Computed values

DD-r2SCAN gives the Si–H complex (Si(Hf)–Hᵢ) in monoclinic HfO₂ (most stable geometry for each charge state) (remark: not checked against measurements) an algebraically smallest eigenvalue of P_ij, the elastic dipole tensor, in the +1 charge state with E_F at the valence-band edge (positive if the crystal expands) of -4.0 eV, a second-largest principal value of the elastic dipole tensor P_ij at q = +1 with the Fermi level at the valence band edge (positive sign for expansion) of 6.2 eV and a highest principal component of the elastic dipole tensor, P_max (charge state +1, Fermi level at the valence band maximum, positive for expansion of the host) of 12.7 eV.